Computed values

Task: estimate the DFT (r2SCAN) result for tetragonal Mg2TiIr5Si2 (P4/mbm, No. 127).
Answer: EFG tensor eigenvalue Vzz for Mg 0.74 ×10²¹ V/m², magnesium electric field gradient (EFG) asymmetry parameter 0.96, Mg NQCC (absolute value) 3.55 MHz, highest NQR transition frequency for Mg 0.944 MHz, EFG tensor eigenvalue Vzz for Ti -2.49 ×10²¹ V/m² and titanium electric field gradient (EFG) asymmetry parameter 0.00

Task: estimate the DFT (r2SCAN) result for orthorhombic La3OS3 (Pnma, No. 62).
Answer: EFG tensor eigenvalue Vzz for O 1.50 ×10²¹ V/m², oxygen electric field gradient (EFG) asymmetry parameter 0.65, O NQCC (absolute value) 0.931 MHz and highest NQR transition frequency for O 0.261 MHz

Q: What does r²SCAN+rVV10 give for monoclinic La6RuIr2Cl3 (C2/m, No. 12)?
A: The EFG tensor eigenvalue Vzz for Ru is -7.53 ×10²¹ V/m², the ruthenium electric field gradient (EFG) asymmetry parameter is 0.08, the Ru NQCC (absolute value) is 83.7 MHz and the highest NQR transition frequency for Ru is 25.1 MHz.

Q: What does DFT (r2SCAN) give for GaNb4S8 (F-43m)?
A: The EFG tensor eigenvalue Vzz for Ga is 0.00 ×10²¹ V/m², the EFG tensor eigenvalue Vzz for Nb is 3.03 ×10²¹ V/m², the niobium electric field gradient (EFG) asymmetry parameter is 0.00, the Nb NQCC (absolute value) is 23.4 MHz and the highest NQR transition frequency for Nb is 3.90 MHz.

Q: What does r²SCAN+rVV10 give for C26H22CuN8O12 (P-1)?
A: The EFG tensor eigenvalue Vzz for Cu is -9.38 ×10²¹ V/m², the copper electric field gradient (EFG) asymmetry parameter is 0.01, the Cu NQCC (absolute value) is 49.9 MHz and the highest NQR transition frequency for Cu is 25.0 MHz.

Q: What does DFT (r2SCAN) give for orthorhombic Fe2Ga (Pnma, No. 62)?
A: The EFG tensor eigenvalue Vzz for Ga is -3.01 ×10²¹ V/m², the gallium electric field gradient (EFG) asymmetry parameter is 0.75, the Ga NQCC (absolute value) is 12.5 MHz and the highest NQR transition frequency for Ga is 6.78 MHz.

Q: What does r²SCAN+rVV10 give for orthorhombic AcAsS3 (Pna21, No. 33)?
A: The EFG tensor eigenvalue Vzz for Ac is -10.1 ×10²¹ V/m², the actinium electric field gradient (EFG) asymmetry parameter is 0.54, the EFG tensor eigenvalue Vzz for As is -12.5 ×10²¹ V/m², the arsenic electric field gradient (EFG) asymmetry parameter is 0.27, the As NQCC (absolute value) is 93.7 MHz and the highest NQR transition frequency for As is 47.4 MHz.

Q: What does r²SCAN+rVV10 give for orthorhombic RbAuPaSe3 (Cmcm, No. 63)?
A: The EFG tensor eigenvalue Vzz for Rb is 1.54 ×10²¹ V/m², the rubidium electric field gradient (EFG) asymmetry parameter is 0.81, the Rb NQCC (absolute value) is 4.96 MHz and the highest NQR transition frequency for Rb is 2.73 MHz.